Simulation summary

[r2SCAN+rVV10] siloxane-bridged (0001) surface of α-quartz SiO2, initially bare, after substitution of 2 F for each of 1.4 O atoms per nm², lateral cell area of 1.44 nm²: highest occupied level of the slab's upper half (relative to vacuum) = -9.08 eV, lowest unoccupied level of the slab's upper half (relative to vacuum) = -1.71 eV
[ωB97M-V/SMD//B3LYP-D4] wet-etch step in which aqueous OH⁻ breaks the SiF-Si bond at a Si(111)-like corner of the H-capped Si10 cage, associative pathway, 3 additional explicit waters, etchant concentration 1 mol/L (remark: this method missed its lab check; the change with temperature is unreliable): Gibbs energy barrier at 80 °C (largest rise from the reactants or any minimum reached first) = 59.8 kJ/mol, log10 of the Eyring rate per bond in s⁻¹ (80 °C, 1 mol/L of etchant) = 4.0